Q: What does B3LYP-D4/C-PCM with no outer waters give for Cu(H₂O)₆³⁺ (aq) (geometry: octahedral, multiplicity: 3)?
A: The Cu–O distance to the aqua ligand is 2.000 Å.

Q: What does r2SCAN+rVV10 give for wurtzite Al₀.₈₃Sc₀.₁₇N with 50% Ga on the cation sublattice (fully relaxed, single Ga₂₄Al₁₆Sc₈N₄₈ SQS)?
A: The effective coordination number of gallium is 4.0, the mean bond length of gallium atoms is 1.951 Å, the effective coordination number of aluminum is 4.0, the mean bond length of aluminum atoms is 1.899 Å, the effective coordination number of scandium is 4.0 and the mean bond length of scandium atoms is 2.067 Å.

Q: What does RPBE give for NO on a (2×1)-O overlayer at threefold hollows on W(110), θ_O = 1/2 ML (associative (non-dissociative) adsorption at 0.88 nm⁻²)?
A: The shortest bond from adsorbate N to surface W is 2.02 Å.

Task: estimate the rev-vdW-DF2 result for the reaction Ru(Me-amd)2(CO)2(g) + 2 Al(CH3)3(g) → Ru(s) + 2 Al(Me-amd)(CH3)2(g) + C2H6(g) + 2 CO(g) (Me-amd: N,N'-dimethylacetamidinate) (remark: this method missed its lab check, putting depositions too far uphill).
Answer: electronic contribution to the reaction energy -1.77 eV, ΔrG at 200 °C, pi = 1 bar for every gas -2.93 eV, ΔrG at 300 °C, pi = 1 bar for every gas -3.17 eV and ΔrG at 400 °C, pi = 1 bar for every gas -3.40 eV

Task: estimate the PBEsol on r2SCAN+rVV10 geometries result for Ruddlesden-Popper Sr₃Ti₂O₇ with 1 Sr replaced by Ca per 2 formula units (stress-free, space group P1, the ideal Ruddlesden-Popper cell's axes a ≤ b) (remark: not checked against measurements).
Answer: mean Born effective charge Z*aa of Sr 2.44 e, average Z*bb(Sr) 2.44 e, avg. Sr Born effective charge (BEC, cc component) 2.65 e, mean Born effective charge Z*aa of Ca 2.34 e, average Z*bb(Ca) 2.39 e and avg. Ca Born effective charge (BEC, cc component) 2.87 e

Task: estimate the rev-vdW-DF2 result for CH₃CH(CH₃)NCCH₃(ads) on CoSi₂(111) with Si termination.
Answer: shortest C–Co bond length between adsorbate and surface 1.93 Å, shortest N–Si bond length between adsorbate and surface 1.83 Å, length of the longest C-C bond within the adsorbed species 1.53 Å and max. C-N bond length (adsorbate) 1.48 Å

Q: What does HSE06 (partly with r2SCAN force constants) + T-matrix and Boltzmann transport give for a vanadium substitutional on Mg in MgO (magnesium monoxide) [Fm3̄m] (neutral charge state, spin moment 3 μB, defect density 1×10²⁰ cm⁻³) (remark: the same calculation in r2SCAN missed its lab check; leaves out scattering by the defect's spin or reorientation)?
A: The mean inverse phonon lifetime at 2 THz from defect-induced force-constant changes alone is 0.085 ns⁻¹, the mean inverse phonon lifetime at 3 THz from defect-induced force-constant changes alone is 0.37 ns⁻¹, the mean inverse phonon lifetime at 4 THz from defect-induced force-constant changes alone is 1.0 ns⁻¹, the mean inverse phonon lifetime at 6 THz from defect-induced force-constant changes alone is 3.8 ns⁻¹, the mean inverse phonon lifetime at 8 THz from defect-induced force-constant changes alone is 13 ns⁻¹ and the mean inverse phonon lifetime at 12 THz from defect-induced force-constant changes alone is 42 ns⁻¹.

Q: What does harmonic transition-state theory on rev-vdW-DF2 give for AlH(CH₃)₂Cl* → AlH(CH₃)₂* + Cl* on the Al-terminated Al₃Ti(110) surface (remark: this method missed its lab check on barriers)?
A: The base-10 logarithm of the forward reaction rate constant in s⁻¹ at 200 °C is 10.6, the base-10 logarithm of the forward reaction rate constant in s⁻¹ at 300 °C is 10.9, the base-10 logarithm of the forward reaction rate constant in s⁻¹ at 400 °C is 11.2 and the log10 of the backward rate constant in site⁻¹ s⁻¹ at 300 °C and unit coverages is 11.6.

Task: estimate the transition-state theory on rev-vdW-DF2//r2SCAN+rVV10 result for tricarbonyl(trimethylenemethane)ruthenium adsorbed on a full inhibitor layer of trimethoxy(propyl)silane (bound by Si(nPr)(OMe)3 + H* → SiC5H13O2* + CH4O; 2.8 per nm²), less one molecule per cell, on amorphous SiO₂ film surface with an areal OH density of 4.1/nm² (in-plane cell area 1.45 nm², pressure of the gas 10 Pa) (remark: not checked against measurements; one patch of a glass that a learned potential made; the slab has a lower form; with estimated vibrations).
Answer: log10 of the equilibrium site occupancy (fraction of sites) by the intact molecule at 250 °C, neglecting reactions -7.0

Task: estimate the LAK on r2SCAN geometries result for an O atom (bonded to 3 In and 1 Ga at 1.92 to 2.24 Å) in a-InGaZnO (In:Ga:Zn = 4:2:3) (quenched sample no. 3, free of defects) (remark: such values missed their lab check; a learned potential made the glass).
Answer: ¹⁷O NMR quadrupolar coupling parameter C_Q 1.64 MHz

Task: estimate the r2SCAN+rVV10//rev-vdW-DF2 result for the reaction CH3C(C)OH* → CH2C(C)OH* + H* on Ir(211) (remark: not checked against measurements).
Answer: reaction energy relative to isolated adsorbed species, without coadsorbate interactions -0.66 eV

Task: estimate the r2SCAN+rVV10 result for an extra O atom at an interstitial site inside free-standing monolayer BiOCl (remark: the same atoms are lower as another defect; such values missed their lab check).
Answer: (2+/0) thermodynamic transition level above the valence band edge 0.19 eV, (2+/0) thermodynamic transition level below the conduction band edge 3.01 eV and absolute (+2/0) transition level (vacuum level = 0) -7.53 eV

Task: estimate the r2SCAN meta-GGA result for the Oᵢ defect in Al₃Pt₂ [P3̄m1].
Answer: defect relaxation volume (180-site supercell) 9.8 Å^3, distance from the point-defect atom to the closest aluminum atom 1.74 Å and Bader net charge of the oxygen atom forming the defect -1.51 e

Q: What does ωB97M-V//ωB97X-D3(BJ) give for the HfCl₃ + NiPr₂ dissociation channel of the isolated HfCl₃(NiPr₂) molecule (remark: not checked against measurements)?
A: The bond strength (BDE, 0 K) is 4.33 eV.

Task: estimate the TASK result for interstitial hydrogen close to the interface between Al₂O₃ and GaN(0001) (in GaN, 0.8 Å from interface 2 on its N face (0001̄) facing Al₂O₃, relaxed with 1 N bond(s) at charge +1 and 3 Al bond(s) at charge -1) (remark: one site in one model; the H stays a proton, with its electrons on the stack's own atoms; its depth differs with its charge; the same calculation in HSE06 missed its lab check).
Answer: effective U for charge state 0 -3.66 eV

Task: estimate the r2SCAN meta-GGA result for an In atom (bonded to 5 O; to 6 O without the defect; 2.51 Å from the defect) at interstitial H (charge -1; as a hydroxyl; nearest metals In at 2.5 Å, Zn at 2.7 Å, In at 2.8 Å, In at 2.8 Å and In at 3.1 Å) in a-InGaZnO (In:Ga:Zn = 2:1:3) (remark: such values missed their lab check, which had only other elements; a learned potential made the glass; it may ionize in a larger cell; metals trap two of the electrons, and in HSE06 such forms are almost never as stable as charge +1; includes a lasting rearrangement of the glass).
Answer: ¹¹⁵In NMR quadrupolar coupling parameter C_Q 361 MHz and η (EFG) 0.17

Q: What does r2SCAN on HSE06 geometries give for Ru on Hf's site in monoclinic HfO2 [P21/c] (charge -3, spin 1/2, about C1 symmetry) (remark: this charge is never the stable one)?
A: The spin population summed over all Hf atoms is -0.03 electrons, the spin population summed over all O atoms is 0.10 electrons and the spin population summed over all Ru atoms is 0.93 electrons.

Q: What does r2SCAN+rVV10 give for ZrO₂:La (Pca2₁, La on 12.5% of cation sites, 3.12% of O sites vacant for charge balance), dopants filling adjacent (010) cation planes in turn (unstrained Zr₂₈La₄O₆₂ supercell) (remark: not checked against measurements)?
A: The BH is 190 GPa and the Hill-averaged shear modulus is 83 GPa.

Q: What does HISS give for a single water molecule incorporated molecularly or as two hydroxyl groups in amorphous indium gallium zinc oxide (In:Ga:Zn = 1:3:2) (at a site beside a void where it rests at charge 0 as two hydroxyls, with O bonded to Ga at 1.94 Å, In at 2.32 Å, and O bonded to Ga at 1.89 Å, In at 2.17 Å, Fermi level at the conduction band minimum, against water vapour) (remark: a learned potential made the glass; not checked against measurements, and a related check on crystals missed; without dispersion; one site in one model)?
A: The defect formation energy E^f[X^q] for q = 0 is -0.61 eV.

Q: What does harmonic transition-state theory on r2SCAN+rVV10//rev-vdW-DF2 give for B–F bond cleavage in adsorbed BF on Mo(110), leaving B* and F* (remark: the same calculation in rev-vdW-DF2 missed its lab check on barriers)?
A: The base-10 logarithm of the forward reaction rate constant in s⁻¹ at 200 °C is -3.1, the base-10 logarithm of the forward reaction rate constant in s⁻¹ at 300 °C is -0.3, the base-10 logarithm of the forward reaction rate constant in s⁻¹ at 400 °C is 1.6 and the log10 of the backward rate constant in site⁻¹ s⁻¹ at 300 °C and unit coverages is 1.7.

Q: What does r2SCAN with HSE06 band edges give for the Ti_{Zr} defect in ordered Hf₀.₅Zr₀.₅O₂ [P2₁] (ordered alloy) (remark: less sure for a partly filled d or f shell; the host's gap may be too narrow; this method missed its lab check)?
A: The acceptor ionization energy (0/-) is 3.97 eV, the (0/-) thermodynamic transition level below the conduction band edge is 1.74 eV, the (-/2-) thermodynamic transition level above the valence band edge is 4.92 eV and the (-/2-) thermodynamic transition level below the conduction band edge is 0.78 eV.

Task: estimate the HSE06-D3(BJ)//r2SCAN+rVV10 result for the reaction C2H5* + H* → C2H6(g) (recombinative desorption) at two bonded surface atoms (Al-C2H5 and N-H) on otherwise bare AlN(101̄0) (cell cross-section 1.23 nm² parallel to the surface) (remark: r2SCAN+rVV10 missed its lab check on barriers).
Answer: reaction barrier 1.93 eV and reverse activation energy from the adsorbed products 0.77 eV

Q: What does r2SCAN+rVV10 give for amorphous La2O3 (remark: a learned potential made the glass)?
A: The ρ is 6.22 g/cm³.

Task: estimate the transition-state theory on RPBE with r2SCAN+rVV10's prefactor result for isolated Ir(ads) on biaxially strained Ta(110) (ε = −1.5%, compressive) (remark: not checked against measurements).
Answer: surface-diffusion hop rate per path, lowest-barrier direction, 25 °C 0.71 s⁻¹, surface-diffusion hop rate per path, lowest-barrier direction, 100 °C 210 s⁻¹, surface-diffusion hop rate per path, lowest-barrier direction, 250 °C 130000 s⁻¹ and surface-diffusion hop rate per path, lowest-barrier direction, 400 °C 4.8e+06 s⁻¹

Task: estimate the rev-vdW-DF2 result for the reaction Al(CH3)3* + TiI4* → Al(CH3)3I* + TiI3* on Al-terminated γ-TiAl(110) (remark: this method missed its lab check; an adsorbed state has a lower form, perhaps behind a barrier; the saddle is only one stage's, and another may be higher; DFT didn't follow the whole path; the top lies below the separated reactants or products).
Answer: transition-state energy relative to the separately adsorbed reactants -0.72 eV

Q: What does r2SCAN ΔSCF on r2SCAN+rVV10 geometries give for a surface Cu atom (bonded to 9 Cu, and to Mo of the adsorbate; 0.1 Å above the adsorbate-free surface's top heavy atom) beside the adsorbed product of the step MoO2Cl* → MoO2* + Cl* (earlier: MoO2Cl2 dissociates at its bond to Cl) on bare (111)-oriented copper surface (areal coverage of 1.14 per square nanometer) (remark: its lab check passed, but had no case like this; the product may have lower forms)?
A: The binding energy of the Cu 2p3/2 photoemission line (zero at the Fermi level, calibrated using one measured line) is 932.57 eV, the Cu 2p3/2 core-level shift with respect to the substrate line is -0.23 eV, the initial-state part of BE(Cu 2p3/2) − BE(substrate Cu 2p3/2) is -0.39 eV and the Cu 2p3/2 XPS shift due to final-state effects, measured from the substrate's own peak is 0.16 eV.

Task: estimate the RPBE ΔSCF on r2SCAN+rVV10 geometries result for a C atom (bonded to 3 H and C; 2.5 Å above the adsorbate-free surface's top heavy atom) of intact adsorbed acetone on bare C54-phase TiSi₂(001) (areal coverage of 0.64 per square nanometer) (remark: not checked against measurements; the thin slab distorts; the surface is metastable, as it has a lower form).
Answer: core-level C 1s binding-energy shift (relative to C bonded to 3 H and C in gaseous acetone, after adding the adsorbate-free surface's work function) -2.15 eV

Task: estimate the HSE06 ΔSCF on r2SCAN+rVV10 geometries result for a surface Al atom (bonded to 2 F and 2 O, and to O of the adsorbate; 1.2 Å below the adsorbate-free surface's top heavy atom) beside adsorbed atomic O on F-terminated amorphous Al₂O₃ (7.2 F nm⁻²) (areal coverage of 0.90 per square nanometer) (remark: its lab check passed, but had no case like this; one small patch, and a learned potential made the glass; the surface is metastable, as it has a lower form; its calibration, in a metal, may not carry over; a bond of the surface opens).
Answer: aluminum 2p3/2 ionisation energy referred to the adsorbate-free surface's vacuum level after calibration against a single measured line 80.58 eV

Task: estimate the HSE06 (relaxed in HSE06) result for missing oxygen atom in a low-density amorphous InGaZnO₄ network of 5.24 g/cm³ (remark: a learned potential made the glass; not checked against measurements; the RPA puts such levels lower in energy).
Answer: standard deviation over samples of the +2/0 transition level, between each charge's most stable site 0.16 eV

Q: What does r2SCAN meta-GGA give for a free-standing 0.63 nm diameter [001] nanowire of WSi2 [I4/mmm] (18 atoms per repeat, as W6Si12)?
A: The Fermi-level DOS per atom is 0.578 states/(eV atom).

Task: estimate the r2SCAN meta-GGA result for a self-trapped-hole peroxide center with net charge +2 in amorphous Ga-Zn mixed oxide ([Ga]:[Zn] = 2:1) (on atoms no more than a few Å from an O site at the VB top that originally had 1.86 Å, 1.87 Å and 1.90 Å bonds to Zn) (remark: a learned potential made the glass; not checked against measurements, and a related check on crystals missed; a single hole may be bound too weakly; one site in one model; the holes would rather be in the valence band).
Answer: effective correlation energy U 0.48 eV

Task: estimate the rev-vdW-DF2//r2SCAN+rVV10 result for the reaction As (adatom) + Sb (top layer) → As (top layer) + Sb (adatom) (incorporation of an adatom) on clean Si(001)-2×1 terminated by a monolayer of Sb (cell cross-section 2.36 nm² parallel to the surface) (remark: not checked against measurements).
Answer: E_incorp (negative if energetically favourable) -0.48 eV